Computed values

When the (111) facet of K<sub>2</sub>PdCl<sub>4</sub> in P4/mmm, #123 (Cl-terminated, with K<sub>2</sub>PdCl<sub>2</sub> beneath, from the bulk band edges) is calculated with r2SCAN+rVV10, the ionization energy is 6.29 eV.
We ran r2SCAN+U on the (110) facet of Ba<sub>2</sub>NbWO<sub>6</sub> in Fm-3m, #225 (terminated by a half-occupied layer of O, with Ba<sub>2</sub>NbWO<sub>2</sub> beneath, from the bulk band edges) and found that its ionization energy is 4.06 eV.
When the (100) facet of Gd<sub>2</sub>GeO<sub>5</sub> in Pnma, #62 (Ge-terminated, with O, a half-occupied layer of O, a half-occupied layer of O and Gd beneath, from the bulk band edges) is calculated with r²SCAN, the ionization energy is 6.16 eV.
When the (010) facet of BaYAuTeSe<sub>2</sub> in Cmcm, #63 (Ba-terminated, with 2 Se beneath, from the bulk band edges) is calculated with HSE, the ionization energy is 2.73 eV.